{"compound": "ZnZrRuRh", "space_group": "F-43m", "method": "PET-OMat-S (machine-learned potential)", "isotropic aggregate V_P [km/s]": 5.061, "S-wave velocity of the polycrystalline material [km/s]": 2.481, "Θ_D (elastic) [K]": 331.8}
{"compound": "Mg2CdZnTe4", "space_group": "R3m", "method": "MS0", "hole conductivity effective mass (directional harmonic mean) [m₀]": 0.322}
{"compound": "LaRuCoB2", "space_group": "I-4m2", "method": "HSE06", "frequency of the lowest Γ-point optical mode (negative values denote imaginary frequencies) [cm⁻¹]": 101.5}
{"compound": "SrCa3Rh", "space_group": "Pm-3m", "method": "BEEF-vdW", "ΔE_f [eV per atom]": -0.2}
{"compound": "Sr2NbO4", "space_group": "I4/mmm", "system": "on the lattice of Ba2NbO4", "method": "PBEsol", "remark": "without LO-TO splitting", "ω_max(Γ) [cm⁻¹]": 541}
{"compound": "HfPtNiGa", "space_group": "F-43m", "method": "HSE06", "frequency of the lowest Γ-point optical mode (negative values denote imaginary frequencies) [cm⁻¹]": 45.54}
{"compound": "NiInBi", "space_group": "P63mc", "method": "MS-B86bl", "atomic volume [Å³ per atom]": 22}
{"compound": "MgCdZnSe3", "space_group": "P1", "method": "PBEsol", "computed band gap E_g [eV]": 1.3}
{"compound": "TaW2CN2", "space_group": "C2", "system": "at 5 GPa", "method": "PBEsol", "remark": "without LO-TO splitting", "ω_max(Γ) [cm⁻¹]": 693}
{"compound": "ZrNb2N3", "space_group": "P-6m2", "method": "r2SCAN", "cell length a [Å]": 3.028, "cell length c [Å]": 16.73, "density [g cm⁻³]": 7.978, "mean nearest-neighbour (NN) spacing [Å]": 2.219}
{"compound": "zinc-blende beryllium oxide", "system": "+2% biaxial strain in the (110) plane, other dimensions held", "method": "r2SCAN", "mean nearest-neighbour (NN) spacing [Å]": 1.659, "shortest O nearest-neighbour distance [Å]": 1.659, "maximum distance from O to its first-shell neighbors [Å]": 1.678}
{"compound": "CsDyS2", "space_group": "P63/mmc", "method": "HSE06", "total magnetic moment per atom [μ_B/atom]": 1.2}
{"compound": "Cr3N", "space_group": "P6322", "system": "-3% biaxial strain in the (0001) plane", "method": "LDA", "D(E) averaged from about 0.2 eV below to about 0.2 eV above E_F [states/eV per atom]": 0.900, "strain energy [meV/atom]": 29.61, "⟨σ_∥⟩ (tension positive) [GPa]": -16.69}
{"compound": "SnHg2ZnTe4", "space_group": "P3m1", "method": "PET-OMat-S+D3(BJ) (machine-learned potential)", "remark": "without LO-TO splitting", "ω_max(Γ) [cm⁻¹]": 168}
{"compound": "SrAcAlO4", "space_group": "I4mm", "method": "r2SCAN", "frequency of the lowest Γ-point optical mode (negative values denote imaginary frequencies) [cm⁻¹]": 112.9, "average high-frequency dielectric constant": 3.865, "directionally averaged long-wavelength refractive index": 1.966, "n_e − n_o": 0.000}
{"compound": "MgSiAs2 (magnesium silicon arsenide)", "space_group": "Pna21", "method": "MACE-MPA-0 (machine-learned potential)", "ΔE_f [eV per atom]": -0.3}
{"compound": "Ti3Cu", "space_group": "P4/mmm", "method": "PBEsol", "remark": "without LO-TO splitting", "ω_max(Γ) [cm⁻¹]": 273}
{"compound": "Ba3Hf2ZrO9", "space_group": "P-3m1", "method": "HSE06", "cell length a [Å]": 5.912, "cell length c [Å]": 7.241, "density [g cm⁻³]": 7.607, "mean nearest-neighbour (NN) spacing [Å]": 2.262}
{"compound": "RbLiSnCl6", "space_group": "P312", "system": "at 3 GPa", "method": "HISS", "computed band gap E_g [eV]": 5.1}
{"compound": "wurtzite ZnTe", "space_group": "P63mc", "system": "+1.2% biaxial strain in the (0001) plane", "method": "PBEsol on HSE06 bands+SOC", "300 K electron mobility averaged over x, y and z [cm² V⁻¹ s⁻¹]": 1093, "mean μ_e in the strained plane at 300 K [cm² V⁻¹ s⁻¹]": 1051, "electron mobility μ_e normal to the strain plane at 300 K [cm² V⁻¹ s⁻¹]": 1178, "directionally averaged hole mobility at 300 K [cm² V⁻¹ s⁻¹]": 101.8, "average hole mobility in the strained plane at 300 K [cm² V⁻¹ s⁻¹]": 97.21, "out-of-plane hole mobility at 300 K (normal to the strain plane) [cm² V⁻¹ s⁻¹]": 111.0, "measured": "unstrained ZnTe (F-43m): electron mobility = 0.033 m²/(V s) (298 K); unstrained ZnTe (zinc blende, F-43m): hole mobility = 100 cm²/(V s) (approximate)"}
{"compound": "Sm3YO4Br4", "space_group": "I4mm", "method": "SevenNet-0 (machine-learned potential)", "remark": "doubtful: it relaxed to a cell whose proportions differ from the given one's by over 8%", "G_Hill [GPa]": 15.09, "VRH Young's modulus [GPa]": 37.23, "largest normal-mode wavenumber at the simulation cell's Brillouin-zone center [cm⁻¹]": 540.9, "ν_VRH": 0.234}
{"compound": "Mg4TaNbN6", "space_group": "Cm", "method": "r2SCAN", "hole conductivity effective mass (directional harmonic mean) [m₀]": 1.916, "largest normal-mode wavenumber at the simulation cell's Brillouin-zone center [cm⁻¹]": 851.7}
{"compound": "AgCuIn", "space_group": "I4mm", "system": "-1.5% biaxial strain in the (100) plane", "method": "PET-MAD-S 1.6 (machine-learned potential)", "strain energy [meV/atom]": 0.976, "⟨σ_∥⟩ (tension positive) [GPa]": -0.517}
{"compound": "Sr6Bi3IBr2", "space_group": "C2/m", "method": "HISS", "computed band gap E_g [eV]": 1.5}
{"compound": "AgCu5", "space_group": "P-62m", "system": "on the lattice of AgZn5", "method": "r2SCAN", "D(E) averaged from about 0.2 eV below to about 0.2 eV above E_F [states/eV per atom]": 0.313}
{"compound": "AgTlSnCl3F3", "space_group": "P1", "method": "PBEsol", "S-wave velocity of the polycrystalline material [km/s]": 0.924, "Θ_D (elastic) [K]": 107.0}
{"compound": "CoZn", "space_group": "Pm-3m", "method": "optPBE-vdW", "remark": "doubtful", "maximum atom-resolved spin moment [Bohr magnetons]": 0.661}
{"compound": "Sc2FeRuIn2", "space_group": "Amm2", "system": "+3.6% uniaxial strain along [100]", "method": "r2SCAN", "remark": "without LO-TO splitting", "ω_max(Γ) [cm⁻¹]": 281}
{"compound": "BeHgS2", "space_group": "Cm", "method": "PBEsol", "ΔE_f [eV per atom]": -0.6}
{"compound": "Sc3GaO", "space_group": "Pm-3m", "method": "r2SCAN", "atomic volume [Å³ per atom]": 16}
{"compound": "La2Pt2Zn", "space_group": "C2/m", "method": "optPBE-vdW", "D(E) averaged from about 0.4 eV below to about 0.4 eV above E_F [states/eV per atom]": 0.755}
{"compound": "orthorhombic indium vanadate", "system": "+1.5% shear strain between [010] and [001]", "method": "GW (G0W0 from r2SCAN)", "computed band gap E_g [eV]": 5.4}